Computed values

With DFT (PBEsol), we obtain for randomly distributed substitutional Al on Ir sites in IrAl (#221) (concentration 6% on the iridium sublattice, 2.8 per 100 sites overall) a typical Ir–Ir nearest-neighbor distance of 2.98 angstrom, a typical shortest Ir–Al distance for each Ir atom of 2.58 angstrom and a typical Al–Al nearest-neighbor distance of 2.94 angstrom.